DFT results

formula, space group, system, method, defect formation energy (no ionic relaxation) [eV], ΔM_tot [μB]
Zr5Al3C, P63/mcm, "neutral Al vacancy, Al-rich", DFT (r2SCAN), 2.59, 0.0